According to r²SCAN, tetragonal Bi2La4Sn (No. 122) has a mean combined spin moment of each La atom and the polarization it induces of 0.45 μ_B.